r²SCAN predicts that Ba3Te2O9 [P6_3/mmc] (remark: without LO-TO splitting) has a highest-frequency Γ mode without LO–TO splitting of 765 cm-1.